Calculated properties

zinc-blende GaAs, pair made of substitutional beryllium on the gallium site and substitutional tin on the gallium site, charge 0, atom: As with 1 Be at 2.30 Å, 2 Ga at 2.46 Å and 1 Sn at 2.60 Å, 2.3 Å from the defect by DFT-r2SCAN -> net Bader charge on As in the ground state -0.86 e, Bader charge difference Δq of As (defective minus pristine crystal) -0.19 e
HfO2(001) (monoclinic, clean surface), As atom (bonded to 3 H, and to Hf of the surface) of intact adsorbed AsH3, coverage 0.95 per nm² by r2SCAN on r2SCAN+rVV10 geometries (remark: the surface is metastable, as it has a lower form) -> As Bader charge (ground state) 0.68 e, Bader charge on As in the core-hole state, including the charge of the hole 0.50 e, number of electrons gained by the adsorbate on core-hole formation from Bader analysis, which overestimates the charge transfer 0.23
zinc-blende AlAs in F-43m, pair made of substitutional oxygen on the arsenic site and interstitial hydrogen, charge 0 by DFT-r2SCAN -> QTAIM charge of a single As atom 4.0 Å away from the defect centre -1.98 e, QTAIM charge of a single As atom 4.3 Å away from the defect centre -1.98 e, ⟨q_Bader⟩ over 2 Al atoms at 4.3 Å from the defect centre 1.99 e, ⟨q_Bader⟩ over 2 As atoms at 4.4 Å from the defect centre -2.00 e, ⟨q_Bader⟩ over 2 Al atoms at 4.8 Å from the defect centre 1.99 e